Calculated properties

diamond cubic elemental silicon, Zn_Si–S_Si center, charge +1, spin 1/2, about Cs symmetry, nucleus: Si with 4 Si at 2.36 to 2.37 Å, 3.83 Å from the atom with the most spin, mean of 2 alike
functional: PBEsol on HSE06 geometries
remark: probably depends on the cell's size; the isotropic part lacks core polarization
isotropic ²⁹Si hyperfine coupling a: -6.54 MHz
axial ²⁹Si hyperfine coupling b (A∥ = a + 2b): -3.30 MHz

4H-SiC (P63mc), P on Si's site next to vanadium (V, which isn't a vacancy) on Si's site, 4H polytype, charge +1, spin 1/2, on the quasi-cubic site of Si and the quasi-cubic site of Si, about C1 symmetry, nucleus: Si with 4 C at 1.88 to 1.89 Å, 3.06 Å from the atom with the most spin
functional: HSE06
remark: the isotropic part lacks core polarization
isotropic ²⁹Si hyperfine coupling a: -30.6 MHz
axial ²⁹Si hyperfine coupling b (A∥ = a + 2b): -1.93 MHz

β-trisilicon tetranitride, Ag_Si center, charge +1, spin 2, about Cs symmetry, nucleus: Si with 4 N at 1.71 to 1.76 Å, 1.76 Å from the atom with the most spin, the lower in axial coupling's size of 2 such
functional: r²SCAN on HSE06 geometries
remark: the ground state is unsure; the isotropic part lacks core polarization
isotropic ²⁹Si hyperfine coupling a: 6.88 MHz
axial ²⁹Si hyperfine coupling b (A∥ = a + 2b): -0.21 MHz

HfSiO4 (I41/amd), Si on Hf's site next to a vacancy of Hf, charge 0, spin 1, about C1 symmetry, nucleus: Si with 4 O at 1.61 to 1.70 Å, 1.7 Å from the atom with the most spin
functional: PBEsol on HSE06 geometries
remark: the isotropic part lacks core polarization
isotropic ²⁹Si hyperfine coupling a: 13.8 MHz
axial ²⁹Si hyperfine coupling b (A∥ = a + 2b): -0.38 MHz